Q: What does r²SCAN+rVV10 give for Cd2Be2SeTe3 (space group P3m1)?
A: The calculated bandgap energy is 1.17 eV.